1. MgTaV2O6 (P1): r²SCAN+U bulk modulus 177 GPa
2. Co(OH)F (R3m): hybrid DFT (HSE06) computed least direct gap 4.68 eV
3. La2Pd4SnSb3 (P-4m2): DFT (r2SCAN) reflectance (450 nm) 42 %, reflectance (550 nm) 48 %, reflectance (633 nm) 50 %, reflectance (650 nm) 50 %
4. Fe8Co2Ge (C2/m): DFT (r2SCAN) log moment slope with log volume 0.59, hydrostatic bulk modulus 167 GPa
5. TiTaZn4 (Pmmm): DFT (r2SCAN) field gradient Vzz (Ti) -7.88 ×10²¹ V/m², field gradient's asymmetry (Ti) 0.13, quadrupole coupling size (Ti) 47.1 MHz, highest NQR line (Ti) 10.1 MHz, field gradient Vzz (Ta) -49.4 ×10²¹ V/m², field gradient's asymmetry (Ta) 0.08
6. Gd4Ru6O19 (I23): DFT (r2SCAN) electrons per atom (filled shells, O 2p) 4.8, band centre from the Fermi level (filled shells, O 2p) -4.06 eV
7. NbFeRhPt (Pmmm): DFT (r2SCAN) mean interband ε2 from 800 to 2500 nm 25
8. Na2Ca2US6 (C2/m): hybrid DFT (HSE06) computed band gap 2.4 eV
9. Zr5ZnSn3 (P6_3/mcm): DFT (r2SCAN) electrons per atom (filled shells, Sn 5p) 3.0, band centre from the Fermi level (filled shells, Sn 5p) -2.53 eV
10. CsBa2PuO5 (Immm): r²SCAN+U energy above hull 0.0 meV/atom, density 6.75 g/cm³
11. Ti3VSb2(PO4)6 (R3): r²SCAN+U shifted to the HSE06 gap refractive index at long wavelengths 2.02, electronic permittivity 4.10, refractive index at 589 nm 1.69, birefringence at long wavelengths 0.124, birefringence at 589 nm 0.200, onset of direct absorption at 1 per μm 0.98 eV
12. NbAsPCl13 (Cmc2_1): r²SCAN+rVV10 mean Bader basin volume (Nb) 10.7 Å³, mean Bader basin volume (As) 18.2 Å³, mean Bader basin volume (P) 5.8 Å³, mean Bader basin volume (Cl) 30.8 Å³
13. Li3SrOsN3 (R-3): hybrid DFT (HSE06) computed least direct gap 0.97 eV
14. C2H6N6O2 (Cc): r²SCAN+rVV10 mean electron effective mass 22.00 electron masses
15. Li2In2Se3S (C2): r²SCAN+rVV10 volume 25 Å³ per atom
16. SnIr2Te6 (C2/m): r²SCAN+rVV10 reflectance (450 nm) 51 %, reflectance (550 nm) 48 %, reflectance (633 nm) 47 %, reflectance (650 nm) 47 %
17. Tl2GdP2S7 (C2/m), 155Gd Mössbauer spectroscopy: r²SCAN+rVV10 isomer shift against a source in SmPd3 (Gd) 0.57 mm/s, quadrupole coupling (Gd) -6.31 mm/s, field gradient Vzz (Gd) -14.3 ×10²¹ V/m², field gradient's asymmetry (Gd) 0.38
18. Ca2ZnRhO5 (Cmc2_1): DFT (r2SCAN) plasma frequency 0.60 eV, rms Fermi velocity 1.04 ×10⁵ m/s, resistivity times mean free path 153 ×10⁻¹⁶ Ω m², lowest plasma frequency 0.21 eV, highest plasma frequency 0.85 eV, resistivity times mean free path along best axis 75.1 ×10⁻¹⁶ Ω m²
19. C7H5N5O3 (Pnma): hybrid DFT (HSE06) computed band gap 2.5 eV
20. LaSiAs3 (Pna2_1): r²SCAN shifted to the HSE06 gap refractive index at 589 nm (along a) 3.92, refractive index at 589 nm (along b) 4.10, refractive index at 589 nm (along c) 4.11
21. La2HfO5 (Pnma): DFT (r2SCAN) electrons per atom (filled shells, La 5d) 1.1, band centre from the valence band top (filled shells, La 5d) -1.89 eV, electrons per atom (filled shells, La 4f) 0.2, band centre from the valence band top (filled shells, La 4f) -0.87 eV, electrons per atom (filled shells, Hf 5d) 1.8, band centre from the valence band top (filled shells, Hf 5d) -2.55 eV
22. MgMnAs2O7 (P21/c): r²SCAN+U nearest neighbours (As–O) 1.67 Å, nearest neighbours (Mg–O) 2.07 Å, nearest neighbours (Mn–O) 2.10 Å
23. Rb3NdY2S6 (C2/m): r²SCAN+rVV10 formation energy -2.2 eV per atom
24. ScPd4Ga3 (R-3m): DFT (r2SCAN) mean Bader basin volume (Sc) 10.0 Å³, mean Bader basin volume (Pd) 18.2 Å³, mean Bader basin volume (Ga) 13.1 Å³
25. VNiPt (Imm2): DFT (r2SCAN) shear modulus 104 GPa, Young's modulus 276 GPa, Poisson ratio 0.32, density 13.2 g/cm³, hydrostatic bulk modulus 254 GPa, universal anisotropy index 1.3
26. (NH4)2TiF6 (P-3m1): r²SCAN + SOC r2SCAN gap with the coupling 5.47 eV
27. Li4AgCrCl8 (Cmmm): r²SCAN+U shifted to the HSE06 gap refractive index at long wavelengths 1.81, electronic permittivity 3.28, refractive index at 589 nm 1.85, birefringence at long wavelengths 0.025, birefringence at 589 nm 0.028, Abbe number 22
28. CaMg9Au2 (I4_1/amd): DFT (r2SCAN) states at the Fermi level 0.45 per eV per atom
29. CrFe14Co (Cmmm): DFT (r2SCAN) net magnetic moment 2.2 μB per atom
30. CoSc2SnO6 (R3): r²SCAN+U mean spins with what they induce (Co) 3 μB
31. RbReF6 (R-3m): DFT (r2SCAN) formation energy -2.6 eV per atom
32. PdAg4Au (C2/m): DFT (r2SCAN) reflectance (450 nm) 54 %, reflectance (550 nm) 61 %, reflectance (633 nm) 67 %, reflectance (650 nm) 69 %